Computed values

We ran DFT (r2SCAN) on Mo5N4 (P63/mmc) and found that its E_form is -0.36 eV/atom. We ran DFT (r2SCAN) on NbMo3Fe4Si3P (Pm) and found that its net magnetic moment μ is 0.03 μB per atom. When TaInN (P3m1) is calculated with DFT (r2SCAN), the crystallographic density D_x is 10.92 g/cm^3, the energy relative to competing phases is 353 meV per atom, the atomization energy per atom is 5.60 eV/atom and the electronic density of states at the Fermi level N(E_F) is 0.49 per eV per atom. We ran diffusion Monte Carlo on cohesion (with LDA's fixed nodes, against r2SCAN) on Sc4C3 (I-43d) and found that its diffusion Monte Carlo correction to the cohesive energy is -0.22 eV/atom. When GdLa2O4 (P-3m1) is calculated with DFT (r2SCAN), the net magnetic moment μ is 0.00 μB per atom. We ran DFT (r2SCAN) on Os2ScBC2 (10-11) (P6_3/mmc) and found that its γ_surf is 2.18 J m-2. We ran DFT (r2SCAN) on CuNiV2 (P4/nmm) and found that its V/N is 12.1 Å3/atom. We ran r2SCAN+rVV10 on Sn3PtO5 (P2/c) and found that its V/N is 13.0 Å3/atom. When GaAl2BN4 (P21) is calculated with PET-MAD, harmonic, on a structure that the potential relaxed and DFT didn't, the lowest Γ-point optical phonon frequency from a machine-learned potential (negative if imaginary) is 18 cm-1, the highest zone-centre mode wavenumber from an ML force field neglecting LO/TO splitting is 1519 cm-1, the MLIP-predicted frequency of the softest cell-doubling mode (negative for an unstable mode) is 7 cm-1, the MLIP minimum phonon frequency ω_min (negative if imaginary, otherwise 0) is 0 cm-1, the maximum phonon frequency (machine-learning potential) is 1519 cm-1 and the mean phonon frequency ⟨ω⟩ (MLIP) is 575 cm-1. We ran DFT (r2SCAN) on Al10Co3Fe7 (103) (P2/m) and found that its γ_surf is 2.31 J m-2. We ran DFT (r2SCAN) on Sc7Si3 (P6_3mc) and found that its net magnetic moment μ is 0.08 μB per atom. We ran r2SCAN+rVV10 on BiGaInSb (R3m) and found that its G-modulus is 22 GPa and its E is 57 GPa.